DFT results

Calculations on MnAl (manganese aluminum) [Pm3̄m, #221] (+0.8% (110) biaxial strain) with DFT-r2SCAN yield an atomic volume of 14.2 Å³ per atom.